Calculated properties

r²SCAN+rVV10 run on IrLaO5Y in P21 finished: formation energy from the elements = -2.73 eV atom⁻¹
r²SCAN run on Gd2O5Sr2 in Pbam finished: formation energy from the elements = -3.35 eV atom⁻¹